First-principles data

[r2SCAN] GaN, doped with 10^17.2 cm⁻³ Mg and 10^16.75 cm⁻³ Ge, grown at 600 °C with anion share 1 and 10^0 bar of hydrogen, annealed at 600 °C (remark: hydrogen from H2 or its compound with the anion, whichever gives it the lower chemical potential): Fermi energy εF at a temperature of 300 K = 0.230 eV, acceptor level above the valence band maximum = 0.218 eV